Simulation summary

formula & space group & case & functional & result & experiment \\
\hline
Ti₄Mo₂NiRh & P4/mmm, No. 123 & - & MS-PBEl & density of states within about 0.4 eV of the Fermi level 0.618 states/eV per atom & - \\
LiAgCl₂ & I4̄2d, No. 122 & Se-for-Cl substitution, 1 in 16 & SCAN+rVV10 & net spin moment of the cell 1.001 μB; largest spin moment on one atom 0.294 μB & - \\
Ta₄Mo & I4/mmm, No. 139 & - & HSE06 hybrid DFT & calculated band gap 0.00 eV & - \\
Sr2MgBi2 & Cmc21 & (110) surface, 9.4 Å film & DFT (PBEsol) & ionization potential 3.12 eV & - \\
Pt2Ni3CuAl6 & Amm2 & neutral Al vacancy (next to 6 Al, 4 Ni and 4 Pt), 24-atom cell, from the pure elements & PET-OMat-S (machine-learned potential) & defect formation energy 1.82 eV & - \\
Zr₆PdIn & Pm3̄, No. 200 & neutral Pd vacancy, 32-atom cell & HSE06 hybrid DFT & density of states within about 0.4 eV of the Fermi level 0.853 states/eV per atom & - \\
ordered W₀.₃₇₅Mo₀.₆₂₅ & Im3̄m, No. 229 & Fe-for-Mo substitution (next to 8 Mo), 1 in 20 & r2SCAN+rVV10 & substitution energy 0.67 eV & - \\
ordered ZnS₀.₅Se₀.₅ & Pm, No. 6 & neutral S vacancy (site 2 of 4), 32-atom cell, from the pure elements & r2SCAN meta-GGA & defect formation energy 4.03 eV & - \\
Hf3Ti2In3 & P63/mcm & Mg substituting for In, 16.7% Mg & GAM & density of states within about 0.4 eV of the Fermi level 1.187 states/eV per atom & - \\
Hf₂Ni₂GaBi & Fdd2, No. 43 & As-for-Bi substitution, 1 in 4 & rev-vdW-DF2 & calculated widest gap near the Fermi level 0.381 eV; calculated gap between filled and empty levels 0.381 eV & - \\
Ca₅InGa₂ & Fmmm, No. 69 & neutral Ca-on-In antisite defect, 32-atom cell, from the pure elements & DFT (PBEsol) & defect formation energy 1.98 eV & - \\
BaCrO₄ & I4₁/amd, No. 141 & (110) face, 5.6 Å film & HSE06 hybrid DFT & calculated smallest direct gap 4.382 eV & bulk BaCrO4 (Pnma): band gap 2.6 eV \\
SrRh₄Ga₆ & P6̄m2, No. 187 & neutral Ga vacancy (4-fold site), 33-atom cell & DFT (PBEsol) & density of states within about 0.4 eV of the Fermi level 0.459 states/eV per atom & - \\
Mg₂VI₆ & P1̄, No. 2 & - & PBEsol+DMFT & largest lasting moment of a d shell in the paramagnet 3.020 μB; largest instantaneous moment of a d shell 3.109 μB & - \\
Hf3Zr3S2Se10 & Cm & - & rev-vdW-DF2 & hole mass (harmonic mean over directions) 0.299 m_e; energy of mixing from Zr3SSe5 and Hf3SSe5 in the P31m structure 0.586 meV/atom & - \\
L12 TiIr3 & Pm-3m & W substituting for Ir, 1 in 24 & HSE06 hybrid DFT & substitution energy 1.20 eV & - \\
RhSn2 & I4/mcm & - & vdW-DF3-opt1 & density of states within about 0.4 eV of the Fermi level 0.387 states/eV per atom & - \\
NbGaF₆ & - & (001)-cut slab, about 13 Å thick (on the ordered crystal's own axes) & WC & calculated smallest direct gap 2.977 eV & - \\
YScHf₂P₄ & P2/m, No. 10 & As-for-P substitution (next to 3 Hf, 1 Sc and 2 Y), 1 in 16 & HSE06 hybrid DFT & substitution energy 0.43 eV & - \\
Ti5Co3 & P63/mcm & neutral Ti vacancy (8-fold site), 32-atom cell, Co-rich & r2SCAN meta-GGA & defect formation energy 1.14 eV & - \\
Hf3Cu4Si4 & C2/m & neutral H interstitial, 33-atom cell & r2SCAN-L & density of states within about 0.4 eV of the Fermi level 0.377 states/eV per atom & - \\
polar orthorhombic HfO₂ & Pca2₁, No. 29 & (110) face, 7.2 Å film & DFT (PBEsol) & ionization potential 5.83 eV & - \\
Au₅Ag₂Zn₅ & C2/m, No. 12 & neutral Au vacancy (next to 2 Ag, 3 Au and 7 Zn), 36-atom cell & DFT (PBEsol) & density of states within about 0.4 eV of the Fermi level 0.284 states/eV per atom & - \\
Rh₃Te₈ & R3̄, No. 148 & Br-for-Te substitution (4-fold site), 1 in 24 & DFT (PBEsol) & substitution energy 0.64 eV & - \\